Computed values

At the r2SCAN+rVV10 level, the band of the bend of HfH bonded to two Cl and two O (mixed with the motion of the slab's own bonds; Si-O stretch of OH bonded to Hf and Si; one mode per cell) at the reacting site after the step O-HfCl3* + H2 → O-HfHCl2* + HCl (earlier: HfCl4 binds at O-H and loses Cl as HCl) on SiO2(101) (α-cristobalite, 4.9 single silanols/nm²) (A_cell = 1.6 nm²) (remark: not checked against measurements; the product may have lower forms; less sure, as it couples to atoms that were held) shows an integrated IR absorption intensity per cell, polarised along the surface normal of 110 km/mol. At the r2SCAN+rVV10 level, the band of the Ga-O stretch of OH bonded to Ga (one mode per cell) at the reacting site before the step O-SiH2(NEt2)* + H2O → O-SiH2(OH)* + HNEt2 (earlier: SiH2(NEt2)2 binds at O-H and loses NEt2 as HNEt2) on InGaZnO4 (amorphous, surface OH: 6.9 nm⁻²) (A_cell = 1.2 nm²) (remark: not checked against measurements; one small patch, and a learned potential made the glass) shows an integrated IR absorption intensity per cell, polarised along the surface normal of 20 km/mol. According to PBEsol, the band of the bend of OH bonded to Hf and In (the higher in wavenumber of 2 such; one mode per cell) at the reacting site after the step O-H* + InMe3 → O-InMe2* + CH4 on hydroxylated m-HfO2(-111) with 2.3 terminal and 2.3 bridging OH groups per nm² (A_cell = 1.3 nm²) (remark: not checked against measurements; another conformer than in r2SCAN+rVV10; noisy force constants; the product may have lower forms; rough, from few k-points) has a per-cell infrared absorption intensity summed over x and y in the surface plane of 120 km/mol. At the rev-vdW-DF2 level, the band of the Si-C stretch of CH3 bonded to Si (mixed with the skeletal bend at Si bonded to C and three N; symmetric Si-N stretch of NH bonded to two Si; the higher in wavenumber of 2 such; one mode per cell) at the reacting site after the step N-H* + SiMe2(NMe2)2 → N-SiMe(NMe2)2* + CH4 on β-Si3N4(0001) surface terminated with 6.0 NH2 and 6.0 NH per nm² (A_cell = 1.5 nm²) (remark: not checked against measurements; the product may have lower forms) shows an integrated IR absorption intensity per cell, polarised along the surface normal of 1.1 km/mol.